DFT results

compound & symmetry & theory & result \\
\hline
CaLa₅Ga₃ & P6₃/mcm, No. 193 & r2SCAN & CIELAB lightness L* 82; a* (CIELAB colour) 1; color parameter b* 0.00; C* (CIELAB color) 1 \\
YFeRuB₂ & I4̄m2, No. 119 & r2SCAN & volume-normalised absorption cross-section of a small spherical particle in water over 400–700 nm 14 μm²/μm³; volume-normalised absorption cross-section of a small spherical particle in water over 700–1350 nm 6.8 μm²/μm³ \\
K₂CuVCl₆ & C2, No. 5 & r2SCAN+U+rVV10 & computed energy gap 0.5 eV \\
La3Al2Si4 & C2/m & r2SCAN & 450 nm reflectance 40 %; 550 nm reflectance 50 %; 633 nm reflectance 58 %; 650 nm reflectance 59 % \\